First-principles data

Q: What does r2SCAN on HSE06 geometries give for the Mg(Al)–V(Al) complex in aluminum nitride (AlN) (charge 0, spin 1, about Cs symmetry, nucleus: Al with 4 N at 1.83 to 1.89 Å, 1.89 Å from the atom with the most spin, mean of 2 alike) (remark: the ground state is unsure; may be spin-contaminated; the isotropic part lacks core polarization)?
A: The isotropic ²⁷Al hyperfine coupling a is -14.2 MHz and the axial ²⁷Al hyperfine coupling b (A∥ = a + 2b) is 0.51 MHz.

Q: What does hybrid DFT (HSE06) give for the C(Al)–Si(Al) complex in alpha-aluminum oxide (R-3c) (charge +1, spin 1/2, about C3 symmetry, nucleus: Al with 6 O at 1.88 to 1.96 Å, 2.76 Å from the atom with the most spin) (remark: the isotropic part lacks core polarization)?
A: The isotropic ²⁷Al hyperfine coupling a is -6.78 MHz and the axial ²⁷Al hyperfine coupling b (A∥ = a + 2b) is 1.54 MHz.